Simulation summary

Q: What does r2SCAN meta-GGA give for monoclinic IrSbP (P2_1/c, no. 14) (temperature: 1200, phases: crystal)?
A: The volume of the crystal at 1200 K, by ab initio dynamics is 19.12 Å³ per atom.